DFT results

Within DFT (r2SCAN), Pt$_{2}$CuAg (R-3m, #166) is found to have a density of 15.73 g/cm³, an energy above competing phases of 2 meV/atom, a cohesive energy of 4.66 eV/atom and a states at Fermi level of 0.38 per eV per atom.
Within DFT-PBEsol, Rh$_{4}$Ge$_{4}$As$_{2}$S$_{7}$ (Cmc2$_{1}$, #36) is found to have a density of 6.18 g/cm³.
Within DFT (r2SCAN), K$_{2}$LiGaF$_{6}$ (P4/mmm, #123) is found to have a density of 3.51 g/cm³, an energy above competing phases of 50 meV/atom and a cohesive energy of 4.21 eV/atom.
Within r2SCAN+rVV10, PrPtSb (P6$_{3}$mc, #186) is found to have a density of 10.35 g/cm³, an energy above competing phases of -80 meV/atom and a states at Fermi level of 0.25 per eV per atom.
Within DFT (r2SCAN), TmHg2Zn (Fm-3m) is found to have a density of 12.75 g/cm³, an energy above competing phases of 49 meV/atom and a states at Fermi level of 0.29 per eV per atom.
Within DFT (r2SCAN), CaV$_{2}$O$_{6}$ (I4/mmm, #139) is found to have a density of 3.38 g/cm³, an energy above competing phases of 136 meV/atom and a cohesive energy of 5.84 eV/atom.
Within r2SCAN+rVV10, KZn(BH4)Cl2 (P21/m) is found to have a density of 2.16 g/cm³, an energy above competing phases of 24 meV/atom and a cohesive energy of 3.11 eV/atom.
BaGa$_{2}$AsH$_{2}$ (Cm, #8) was studied in DFT (r2SCAN), where its density equals 4.73 g/cm³, its energy above competing phases equals 41 meV/atom and its cohesive energy equals 3.07 eV/atom.